Computed values

We ran PBEsol on a neutral Li interstitial in NaAlP2S6 [Fdd2] (40-atom cell) and found that its computed width of the largest electronic gap close to EF is 2.436 eV and its computed HOMO-LUMO gap is 0.000 eV.

When an Ir atom occupying a Ta lattice site (IrTa) in M-type gadolinium orthotantalate (substituted fraction x = 1/4) is calculated with HSE06 (remark: doubtful), the computed width of the largest electronic gap close to EF is 1.534 eV.

We ran AM05 on a W atom occupying a Te lattice site (WTe) in Ba₂MgTeO₆ [Fm3̄m] (substituted fraction x = 1/4) and found that its computed width of the largest electronic gap close to EF is 2.678 eV and its computed HOMO-LUMO gap is 2.678 eV.

We ran HSE06 on a neutral Cl self-interstitial (Clᵢ) in RbNiInCl₆ [P312] (calculated in a cell of 27 atoms) and found that its computed width of the largest electronic gap close to EF is 2.987 eV, its computed HOMO-LUMO gap is 1.403 eV, its M_tot per cell is 7 μ_B and its max. atomic spin moment ms is 1.663 μ_B.

We ran HSE06 on a Na atom occupying a Li lattice site (NaLi) in LiNbO3-type LiUO₃ (substituted fraction x = 1/8) (remark: doubtful) and found that its computed width of the largest electronic gap close to EF is 3.447 eV.

When LaCO [C2/m] is calculated with optB88-vdW, the computed width of the largest electronic gap close to EF is 3.110 eV and the computed HOMO-LUMO gap is 3.110 eV.

Measurements on undoped GaP (F-43m) find a band gap of 2.24 eV (300 K). When a Bi atom occupying a P lattice site (BiP) in zincblende gallium monophosphide [F4̄3m] (doped with 3.7% bismuth) is calculated with HSE06, the computed width of the largest electronic gap close to EF is 2.033 eV and the computed HOMO-LUMO gap is 2.033 eV.

In experiments on undoped PbSnS2 (Pnma), the optical gap is 1.05 eV. When a Bi atom occupying a Sn lattice site (BiSn) (site 3 of 3) in PbSnS₂ [P1] (substituted fraction x = 1/6) is calculated with HSE06 (remark: doubtful: this method may have relaxed the cell to another structure than the given one), the computed width of the largest electronic gap close to EF is 1.032 eV and the computed HOMO-LUMO gap is 0.000 eV.